Simulation summary

Within PBEsol, In7Te (Fm-3m) (-1.5% uniaxial strain along [110]) (remark: doubtful: the k-mesh, or the interpolation on it, may be too coarse) is found to have a D(E) averaged from about 0.2 eV below to about 0.2 eV above E_F of 0.383 states/eV per atom, an E(ε) − E(0) of 0.670 meV atom⁻¹ and a uniaxial stress (tension positive) of -0.587 GPa.
Within PBEsol, Ca2HgO2I2 (C2/m) is found to have a cell volume per atom of 23.3 Å3/atom.
Within HSE06, InGaSe2 (Imma) is found to have a D(E) averaged from about 0.4 eV below to about 0.4 eV above E_F of 0.298 states/eV per atom.
WOBr2I2 (P-1) was studied in r²SCAN+rVV10, where its cell volume per atom equals 28.5 Å3/atom.
Within LDA, Cu2CaSiTe4 (I-42m) is found to have a ΔE_f of -0.26 eV/atom.
Within HSE06, Pb3ZnS4 (R-3m) is found to have a ΔE_f of -0.53 eV/atom.
Within PBEsol, YRuAu (Imma) is found to have a D(E) averaged from about 0.2 eV below to about 0.2 eV above E_F of 0.812 states/eV per atom.
CsICl6 (R-3) ((0001) biaxial strain, ε = -1.5%) was studied in PBEsol, where its cell volume per atom equals 29.3 Å3/atom.